First-principles data

trigonal Lu5Zr2TiN8 in P-3m1, (0001) surface plane | r²SCAN | specific surface energy: 1.69 J/m^2